{"compound": "CsNdCr2O8", "space_group": "P2/c, no. 13", "method": "r2SCAN shifted to the HSE06 gap", "remark": "4f levels left out", "E_onset (direct absorption, α = 1/μm) [eV]": 4.42, "computed E_onset − E_g [eV]": 0.04, "E_onset (direct absorption, α = 10/μm) [eV]": 4.48, "589 nm absorption coefficient due to k-conserving transitions [per μm]": 0.00, "ideal solar conversion efficiency of a 0.5 micron thick PV cell without phonon-assisted absorption [%]": 0.0}
{"compound": "LaNbB4", "space_group": "P6/mmm, no. 191", "method": "DFT-r2SCAN", "interband ε_2 averaged over 800–2500 nm": 33}